Simulation summary

pristine am-Al2O3 surface, Cl atom (bonded to Al of the surface) of reacted BCl3 (split into BCl2 (on Al and O) and Cl (on Al)), 0.90 nm⁻² coverage
functional: r2SCAN on r2SCAN+rVV10 geometries
remark: one small patch, and a learned potential made the glass; other products may be lower
Cl Bader charge (ground state): -0.80 e
Bader charge on core-ionised Cl, counting the hole's positive charge: 0.00 e
change in adsorbate Bader electron population from the ground state to the core-hole state (overestimates electron transfer): 0.16

CNTi2 in I41/amd, No. 141, Cl bound to the Ti vacancy, Cl coordinated by 5 Ti, 4 C and 5 N, host C shifted off its lattice sites
functional: r²SCAN
q_Bader(Cl): -0.79 e
Bader atomic volume of chlorine: 16.3 Å3

Ti in P63/mmc, No. 194, migration of the Cl interstitial, highest-energy transition state of 3D migration, Cl neighboring 6 Ti, host Ti off-site
functional: r²SCAN
q_Bader(Cl): -1.28 e
Bader atomic volume of chlorine: 17.6 Å3

bare, unpassivated (001) surface of the monoclinic polymorph of HfO2, Cl atom (bonded to Ti, and to 2 Hf of the surface) of intact adsorbed TiCl4, 0.95 nm⁻² coverage
functional: r2SCAN on r2SCAN+rVV10 geometries
remark: the surface is metastable, as it has a lower form; at best metastable, as a reacted form is lower
Cl Bader charge (ground state): -0.66 e
Bader charge on core-ionised Cl, counting the hole's positive charge: 0.01 e
change in adsorbate Bader electron population from the ground state to the core-hole state (overestimates electron transfer): 0.21

bare Co(0001), Cl atom (in Cl4W; bonded to W) of the adsorbed product of the step WCl5 → WCl4* + Cl*, coverage 1.19 per nm²
functional: r2SCAN on r2SCAN+rVV10 geometries
remark: the program warned about the relaxation's electronic state; the product may have lower forms
Cl Bader charge (ground state): -0.52 e
Bader charge on core-ionised Cl, counting the hole's positive charge: 0.02 e
change in adsorbate Bader electron population from the ground state to the core-hole state (overestimates electron transfer): 0.79

α-cristobalite SiO2 (101) with silanol number αOH = 4.9 nm⁻² (single silanols), Cl atom (in ClHSSb; bonded to Sb) of the adsorbed product of the step O-SbCl2* + H2S → O-SbCl(SH)* + HCl (earlier: SbCl3 binds at O-H and loses Cl as HCl), 0.61 nm⁻² coverage
functional: r2SCAN on r2SCAN+rVV10 geometries
remark: the product may have lower forms; less sure, as electrons probably drifted into a level that the hole pulls down
Bader charge on core-ionised Cl, counting the hole's positive charge: 0.11 e
change in adsorbate Bader electron population from the ground state to the core-hole state (overestimates electron transfer): 0.14

monoclinic ZrO2 in P21/c, Cl on O's site next to a vacancy of Zr, charge -1, on the O site with 3 Zr at 2.05 to 2.16 Å, atom: Cl with 1 O at 1.67 Å and 2 Zr at 2.94 to 3.25 Å, part of the defect
functional: r²SCAN
net Bader charge on Cl in the ground state: 0.16 e